## wurtzite AlN [P63mc], interstitial Li, in the lowest form on its migration path
r²SCAN results
remark: not checked against measurements
relaxation volume (charge +1, Fermi level at the valence band top): 4.3 Å³
relaxation volume (charge +1, Fermi level at the conduction band bottom): 11.0 Å³

## gas-phase reaction SiH2(NEt2)2 + H2O → SiH2(NEt2)(OH) + HNEt2
CCSD(T)//PBE0-D3(BJ) results
remark: not checked against measurements
reaction enthalpy at 298 K: -39.4 kJ/mol

## amorphous HfO2 with 6.7 OH per nm², reaction O-H* + Hf(MeCp)2Me2 → O-Hf(MeCp)2Me* + CH4 (Hf(MeCp)2Me2 = dimethylbis(methylcyclopentadienyl)hafnium) at a full inhibitor layer of butanethiol (bound by BuSH + OH* → C4H9S* + H2O; 3.3 per nm²), less one molecule per cell,, 1.19 nm² cell
optB88-vdW//r2SCAN+rVV10 results
remark: not checked against measurements; one patch of a glass that a learned potential made
transition-state energy (relative to the separated reactants): -0.69 eV
activation barrier (from the adsorbed state): 0.48 eV
shift of the transition-state energy by the inhibitor (inhibited less uninhibited surface, each at its best site): -0.10 eV
reaction energy (from the separated reactants to the adsorbed products): -2.92 eV
reaction energy (from the separated reactants to the separated products): -2.83 eV

## bixbyite In2O3 [Ia-3], Fe on In's site, charge +1, spin 2, on the In site with 6 O at a mean 2.19 Å, about C2 symmetry, nucleus: O with 3 In at 2.14 to 2.22 Å and 1 Fe at 2.15 Å, 2.15 Å from the atom with the most spin, mean of 2 alike
r2SCAN on HSE06 geometries results
remark: in a test radical the isotropic part was over 25% off the all-electron value
isotropic ¹⁷O hyperfine coupling a: -17.4 MHz
axial ¹⁷O hyperfine coupling b (A∥ = a + 2b): -5.16 MHz

## α-cristobalite SiO<sub>2</sub>(101) surface with 4.9 single silanol groups per nm², surface O atom (bonded to Si, and to Mo of the adsorbate; 0.1 Å above the adsorbate-free surface's top heavy atom) beside the adsorbed product of the step O-MoOCl3* + NH3 → O-MoOCl2(NH2)* + HCl (earlier: MoOCl4 binds at O-H and loses Cl as HCl), adsorption density 0.61 nm⁻²
HSE06 ΔSCF on r2SCAN+rVV10 geometries results
remark: its lab check passed, but had no case like this; the product may have lower forms
core-level O 1s binding energy (from the vacuum level of the adsorbate-free surface, calibrated to one measured line): 537.30 eV
core-level O 1s binding-energy shift (relative to the substrate's own line): -0.65 eV

## amorphous In-Ga-Zn-O (In:Ga:Zn = 2:1:1), Ga atom (bonded to 4 O at 1.86 to 1.91 Å), pristine structure from quench run 2
r2SCAN with semicore states results
remark: such values missed their lab check; a learned potential made the glass
quadrupole coupling C_Q of ⁷¹Ga: 23.1 MHz

## TiAlN<sub>2</sub> [I4<sub>1</sub>/amd, #141], platinum interstitial migration, chemically ordered alloy
r²SCAN results
Bader charge of Pt (at the transition state): -0.41 e
magnetic moment of Pt (at the transition state): 0.0 μB
relaxation volume (at the transition state): 29.9 Å³
shortest Pt-N distance (at the transition state): 1.88 Å
shortest Pt-Al distance (at the transition state): 2.11 Å
shortest Pt-Ti distance (at the transition state): 2.20 Å

## AlH(hfac) adsorbed on Ir(111), hfac: hexafluoroacetylacetonate
r2SCAN+rVV10//rev-vdW-DF2 results
remark: the same calculation in rev-vdW-DF2 missed its lab check; a bond is so stretched that an adsorbate may be little more than its pieces; some starts fell apart, so it may be short-lived
formation energy (against Al(s), H2O(g), CH4(g), HF(g) and H2(g)): 5.47 eV

## Nb_3 cluster adsorbed on Cu(111), minimum-energy configuration found, non-reacted with the surface
RPBE results
remark: the same calculation in r2SCAN+rVV10 missed its lab check
binding energy per atom against isolated adatoms (positive if bound): 1.68 eV
energy to detach one atom as an isolated adatom: 2.37 eV
energy per atom relative to the bulk metal: 1.75 eV
binding energy per atom against free atoms (positive if bound): 4.64 eV

## Br adsorbed on the Al/Sc-terminated (111) surface of Al<sub>3</sub>Sc with 12.1 preadsorbed N atoms per nm², surface cell area 1.16 nm²
optB88-vdW//rev-vdW-DF2 results
remark: the same calculation in rev-vdW-DF2 missed its lab check on clean surfaces; the surface itself rearranges; the layer rearranges into a lower form than its reference; an adsorbed state may be short-lived; the layer has a lower arrangement that the search missed; may include a further rebuilding of the surface
adsorption energy (negative if bound): -4.24 eV
change in adsorption energy from the clean surface (positive if weaker): -0.69 eV

## O interstitial in amorphous In-Zn-O (In:Zn = 2:1), at a site where it rests at charge 0 as a peroxide ion, with O bonded to In at 2.20 Å, In at 2.26 Å, and O bonded to In at 2.18 Å, In at 2.26 Å, In at 2.31 Å, Fermi level at the conduction band minimum, against ½O2
r²SCAN results
remark: a learned potential made the glass; not checked against measurements, and a related check on crystals missed; a single hole may be bound too weakly; one site in one model
formation energy (charge -1): 0.38 eV

## Si (elemental silicon) [Fd-3m, #227], intrinsic Frank partial, Burgers vector 1/3⟨111⟩, line along ⟨110⟩, fault plane (111), core structure: 5/7 ring, with every atom fourfold, dipole array with cores 16 Å apart
HSE06 on r2SCAN geometries results
remark: this method missed its lab check
highest filled level above the bulk valence band (with a bulk gap of 1.15 eV): 0.17 eV
lowest empty level above the bulk valence band (with a bulk gap of 1.15 eV): 0.92 eV

## HfO<sub>2</sub> (polar orthorhombic Pca2₁) doped with La on 6.25% of the cation sublattice and charge-balanced by vacancies on 1.56% of O sites, (001) film, +2% biaxial strain, Hf<sub>30</sub>La<sub>2</sub>O<sub>63</sub> SQS cell, single domain, axis 1 = long axis, axis 3 ∥ P (fluorite reference)
r2SCAN+rVV10 results
remark: not checked against measurements
elastic constant C11: 228 GPa
elastic constant C22: 348 GPa
elastic constant C33: 341 GPa
elastic constant C23: 105 GPa
elastic constant C13: 65 GPa
elastic constant C12: 70 GPa

## rearranged form of bare β-Si3N4(0001), after replacing 2 N by 3 O at 5.3 places per nm², reaction 2 N(surface) + 3 H2O(g) → 3 O(surface) + 2 NH3(g), 1.50 nm² surface cell
RPBE//r2SCAN+rVV10 results
remark: not checked against measurements; a rebuilt layer, which a real surface needn't reach; its edge-sharing tetrahedra may be unusually reactive; the slab may be too thin
mean reaction energy (from zero up to this coverage): -4.51 eV
mean reaction energy (from 4.0 per nm² up to this coverage): -3.90 eV

## zinc blende GaN with Zn on 2.08% of the cation sites and O on 2.08% of the anion sites, stress-free, one quasi-random Ga47ZnN47O cell
GGA-PBEsol results
remark: not checked against measurements
energy relative to the wurtzite phase: 11.7 meV per formula unit

## transition state of the gas-phase ligand exchange MoH2Cp2 + Zn(C2H5)2 → MoH(C2H5)Cp2 + ZnH(C2H5), via the spin-singlet route
ωB97X-D3(BJ) results
Zn-H distance (forming bond): 1.91 Å
Zn-H Mayer bond order (forming bond): 0.24

## bond scission of adsorbed Mo(PF)F that gives Mo(PF)* and F* on molybdenum (110)
rev-vdW-DF2 results
remark: this method missed its lab check
activation barrier from the adsorbed reactant: 0.59 eV

## clean AlN(10-10), reaction Ge (adatom) + Al (top layer) → Ge (top layer) + Al (adatom) (an adatom's exchange into the top layer), 1.23 nm² cell
ωB97M-V//r2SCAN+rVV10 results
remark: not checked against measurements
reaction energy: 1.07 eV

## the gas-phase dissociation Mo(CO)2(PF3) → Mo(CO)(PF3) + CO
B2GP-PLYP-D3(BJ)//ωB97X-D3(BJ) results
remark: not checked against measurements; a ground state's spin is unsure
bond dissociation energy at 0 K: 2.89 eV

## gas-phase reaction Al(CH3)2Cl → Al(CH2)Cl + CH4
CCSD(T)//PBE0-D3(BJ) results
remark: not checked against measurements
reaction enthalpy at 298 K: 280.2 kJ/mol

## one W atom on free-standing monolayer 1H-MoS2 with one S vacancy in the upper face, at 4% biaxial tension, where it lands from above
r2SCAN+rVV10 results
remark: this method missed its lab check
height above the sheet's mid-plane: 1.03 Å

## NO_ads → N_ads + O_ads on RuAl(100), Al-terminated
harmonic transition-state theory on optB88-vdW//rev-vdW-DF2 results
remark: the same calculation in rev-vdW-DF2 missed its lab check on barriers
log10 of the forward rate constant in s⁻¹ (200 °C): 13.0
log10 of the forward rate constant in s⁻¹ (300 °C): 13.1
log10 of the forward rate constant in s⁻¹ (400 °C): 13.1
log10 of the backward rate constant in s⁻¹ (300 °C, per site at unit coverages): -4.1

## Ru [P63/mmc], adsorbed atomic H on the (0001) surface, unreconstructed, with the A step (close-packed, with a square microfacet), on the vicinal (01-19) surface with terraces 10.5 Å wide on average, between A and B steps in turn, one H per 8.1 Å of step, with H at the step, bonded to 2 Ru of the step's edge and 2 Ru of the step's foot
GGA-PBEsol results
remark: not checked against measurements; on a coarse k-mesh; may be a saddle
energy above its best site at the step: 0.11 eV

## AlCl3 adsorbed on the clean GaN(10-10) surface, coverage 1.01 per nm², intact
RPA@PBEsol//r2SCAN+rVV10 results
remark: not checked against measurements; counts from the monomer, though the vapour can be largely dimers; at best metastable, as a reacted form is lower in r2SCAN+rVV10
adsorption energy (negative if bound): -3.06 eV